Simulation summary

| Compound | Space group | Case | Functional | Remark | Result |
|---|---|---|---|---|---|
| AgCNO | P2<sub>1</sub>/m | In substitutional on Ag, site fraction 1/8 | optB88-vdW | doubtful: it includes the strain energy of another functional's geometry | substitution energy E<sub>sub</sub> -0.57 eV |
| O<sub>5</sub>Y<sub>2</sub>Zr | C2/c | neutral O vacancy (site 2 of 3), supercell size: 32 atoms, reference: pure elements | DFT-r2SCAN | - | E<sub>form</sub> 7.03 eV |
| Ba<sub>2</sub>LaO<sub>6</sub>Ta | R-3 | Hf substitutional on La, site fraction 1/4 | DFT-HSE06 | - | calculated widest DOS gap near the Fermi level E<sub>F</sub> 4.596 eV; calculated HOMO-LUMO gap 0.000 eV |
| AlAsCaO(11-20) slab | P6<sub>3</sub>mc | t<sub>film</sub> = 7.8 Å | DFT-PBEsol | - | electron affinity χ 2.54 eV |
| HfMoSn3Se10 | #8 | isolated sheet, layer number N = 1 | r2SCAN+rVV10+SOC | - | calculated band gap E<sub>g</sub> 0.00 eV |
| GeN<sub>2</sub>Zn | I-42d | neutral interstitial O, supercell size: 32 atoms, reference: pure elements | DFT-HSE06 | doubtful: it includes the strain energy of another functional's geometry | E<sub>form</sub> 2.07 eV |
| Pb2OF2 | P42/nmc | (100) surface, 12.3 Å film | DFT-HSE06 | - | nearest-neighbor distance averaged over all atoms 2.310 Å; slab thickness between the outermost nuclei 12.38 Å; min. internuclear distance 2.220 Å |
| La3Co | Pnma | (100) surface, 6.9 Å film | DFT-PBEsol | - | vacuum work function 2.91 eV |
| Bi<sub>4</sub>Sc<sub>5</sub>Se | - | (001) slab, ≈15-Å-thick layer with the outermost Bi substituted by As, indices in the ordered crystal's lattice basis | DFT-PBEsol | - | nearest-neighbor distance averaged over all atoms 2.807 Å; vertical height h between the lowest and highest atoms 11.34 Å; nearest-neighbour distance from a substitution site to the rest of the slab 2.784 Å |
| SnZnTe2 | P63mc | sheet, 1 layer | PBEsol+D3(BJ) | doubtful | electron affinity χ 4.76 eV |
| MgRh<sub>6</sub>Si<sub>4</sub> | P-6m2 | neutral Rh vacancy (4-fold site), 33 atoms/cell | mBEEF | - | density of electronic states g(E) within roughly 0.4 eV on either side of the Fermi level 0.339 states/eV per atom |
| Pd<sub>2</sub>Sc<sub>2</sub>Sn | P4/mbm | Ga substitutional on Sn, site fraction 1/6 | PET-OMat-S (machine-learned potential) | - | substitution energy E<sub>sub</sub> 0.41 eV |
| Sc3In3TiSe8 | R-3m | - | DFT-PBEsol | - | Voigt–Reuss–Hill shear modulus 28.62 GPa; Young's modulus (Voigt–Reuss–Hill average) 69.73 GPa; elastic stiffness coefficient c<sub>11</sub> 86.34 GPa; elastic stiffness coefficient c<sub>12</sub> 21.85 GPa; elastic stiffness coefficient c<sub>13</sub> 21.76 GPa |
| BaZn3Ga | I4mm | neutral Zn vacancy (4-fold site), 25-atom cell | DFT-r2SCAN | - | density of electronic states g(E) within roughly 0.4 eV on either side of the Fermi level 0.513 states/eV per atom |
| CdHg5Te6 | P3m1 | - | DFT (LDA) | - | calculated HOMO-LUMO gap 0.000 eV |
| CoW<sub>2</sub>(1 0 1) slab | I4/mcm | t<sub>film</sub> = 11.1 Å | EAM (force field) | - | surface energy σ 2.67 J/m^2 |
| Au<sub>3</sub>BiGa<sub>4</sub>Sr<sub>2</sub> | C222 | Cd substitutional on Au (5-fold site), site fraction 1/9 | DFT-r2SCAN | - | substitution energy E<sub>sub</sub> 1.06 eV |
| C<sub>2</sub>Ta<sub>3</sub>Zn | P6<sub>3</sub>/mmc | Zr substitutional on Ta (6-fold site), site fraction 1/24 | rMS-RPBEl | doubtful: it includes the strain energy of another functional's geometry | substitution energy E<sub>sub</sub> -0.60 eV |
| GeO<sub>8</sub>TiZr<sub>2</sub> | P2 | Al substitutional on Ge, site fraction 1/4 | DFT-r2SCAN | - | total spin moment per cell 1 μB; largest single-site spin moment (m<sub>max</sub>) 0.378 μB |
| CHf<sub>2</sub>N<sub>3</sub>Nb<sub>2</sub> | P4/mmm | neutral Nb-on-Hf antisite defect (next to 2 C and 4 N), 32 atoms/cell | HSE03 | - | density of electronic states g(E) within roughly 0.4 eV on either side of the Fermi level 0.343 states/eV per atom |
| BaBiLi(1 0 0) slab | P4/nmm | t<sub>film</sub> = 12.4 Å | DFT-PBEsol | - | calculated band gap E<sub>g</sub> 0.73 eV |
| Hf<sub>2</sub>Se<sub>3</sub> | P-31c | - | DFT-r2SCAN | - | density of electronic states g(E) within roughly 0.4 eV on either side of the Fermi level 0.388 states/eV per atom |
| BiP<sub>3</sub>Sb<sub>2</sub>Sc<sub>6</sub> | C2/m | - | PET-MAD-S 1.6 (machine-learned potential) | - | Debye temperature from elastic wave velocities 382.2 K |
| Ge<sub>8</sub>ScY<sub>3</sub> | C222 | - | HISS | - | density of electronic states g(E) within roughly 0.4 eV on either side of the Fermi level 0.305 states/eV per atom |
| PdRh<sub>2</sub>Ti<sub>3</sub> | P4/mmm | - | HSE12s | - | calculated band gap E<sub>g</sub> 0.00 eV |
| BaBiPdSb | Cmcm | - | optB88-vdW | doubtful: it includes the strain energy of another functional's geometry | heat of formation -0.61 eV/atom |
| RhCo | C2/m | (001) surface, 8.6 Å film | DFT-PBEsol | - | vacuum work function 4.79 eV |
| BiCuSeTe | - | neutral Se-on-Te antisite defect in a sheet, 32 atoms/cell | DFT-r2SCAN | - | ionisation energy 5.13 eV |
| WMoSeTe3 | Pmn21 | - | r2SCAN+rVV10 | - | hole effective mass (harmonic mean over directions) 1.462 m_e |
| MnNi<sub>5</sub>Zn<sub>6</sub>(0 0 1) slab | Immm | t<sub>film</sub> = 11.3 Å | DFT-PBEsol | - | density of electronic states g(E) within roughly 0.2 eV on either side of the Fermi level 0.520 states/eV per atom; DOS spin polarization near E<sub>F</sub> -20.36 %; largest single-site spin moment (m<sub>max</sub>) 3.183 μB |
| AsP | R-3m | - | HSE06+D3(BJ) | doubtful: it relaxed to a cell whose proportions differ from the given one's by over 8% | density of electronic states g(E) within roughly 0.4 eV on either side of the Fermi level 0.130 states/eV per atom |
| angelellite (As<sub>2</sub>Fe<sub>4</sub>O<sub>11</sub>) | - | Sn substitutional on Fe (site 2 of 2), site fraction 1/8 | r2SCAN+rVV10 | not the ground state | total spin moment per cell 34 μB; largest single-site spin moment (m<sub>max</sub>) 3.982 μB |